Compound; Space group; Case; Functional; Remark; Result
an O vacancy with added N near the interface of amorphous HfO2 on amorphous InGa3Zn2O8; -; 0.1 Å into the amorphous HfO2 from interface 2; HSE06; "one site in one model; a metastable level; the glass itself may hold the carrier; the defect moves or rebonds away from this site; includes a wider rearrangement of the stack; this method missed its lab check"; transition level above valence band of amorphous InGa3Zn2O8 (+3/+2) 1.98 eV
monoclinic ordered In0.125Al0.875N; Cm; Pd incorporated on the In sublattice, an ordered alloy; HSE06; -; "distance from the Pd atom to its nearest neighbour, N (charge +2) 1.94 Å; displacement of the Pd atom from the lattice site (charge +2) 0.09 Å; distance from the Pd atom to its nearest neighbour, N (charge +1) 1.98 Å; displacement of the Pd atom from the lattice site (charge +1) 0.04 Å; distance from the Pd atom to its nearest neighbour, N (charge 0) 2.06 Å; displacement of the Pd atom from the lattice site (charge 0) 0.02 Å"